First-principles data

- MgZn8 in I4/mmm: r2SCAN atomic volume 14.9 Å3/atom
- NbCr₃Al₂C₂ in #156, under biaxial strain of -3% in the (0001) plane, other dimensions fixed: PBEsol (remark: doubtful: the average over energy may be far from the value at the Fermi level itself, and can even change the other way) DOS near E_F (about ±0.2 eV) 0.642 states/eV per atom
- NaLuTe2 in R-3m: PBEsol lattice parameter a 4.288 Å, c lattice constant 22.36 Å, density 6.340 g/cm^3, mean NN distance 3.054 Å
- UCoAl₄ in #189, +2% axial strain in the [0001] direction: r2SCAN (remark: doubtful) DOS near E_F (about ±0.4 eV) 0.607 states/eV per atom, spin polarization near the Fermi level 29.46 %, largest local spin magnetic moment μ_spin 2.011 μ_B, E_strained − E_unstrained 3.368 meV atom⁻¹, σ_uniaxial (tensile > 0) 3.354 GPa
- HgZn5STe3Se2 in Pm: PBEsol atomic volume 25.4 Å3/atom
- FeCo₃Ni in #11: HSE06 computed band gap 0.00 eV
- TaTi3C2Ge2 in Pmm2, +1.6% uniaxial strain along [001]: r2SCAN-L atomic volume 14.5 Å3/atom
- ScFeC₂ in #38: HSE03 computed band gap 0.00 eV
- In₄B₂As₅Sb in #156: rSCAN (remark: doubtful: it includes the strain energy of another functional's geometry) formation energy from the elements 0.10 eV per atom
- Al₃B₅N₅P₃ in #156: LDA DOS near E_F (about ±0.4 eV) 0.290 states/eV per atom
- Ba₂Pd₆GeAs in #166: PET-OMat-S (machine-learned potential) atomic volume 22.4 Å3/atom
- W₂Ta₃Ni in #123, +4.5% shear, axes [001] and [100]: HSE06 computed band gap 0.00 eV
- normal spinel MgAl₂O₄: TASK CBM effective mass 0.43 m_e
- InF₃ in #167, constrained to the IrF₃ lattice: mBJ CBM effective mass 0.62 m_e
- ordered MnSe₀.₅Te₀.₅ in #59, ε_biax = +3% in the (001) plane: PET-OMat-S (machine-learned potential) (remark: not the ground state) atomic volume 22.7 Å3/atom
- HfTi₂Cr₂N₅ in #166: PET-OMat-S (machine-learned potential) (remark: not the ground state) G_H 144.9 GPa, aggregate Young's modulus Y (VRH) 358.2 GPa, C11 450.6 GPa, C12 145.3 GPa, C13 135.1 GPa, C33 328.6 GPa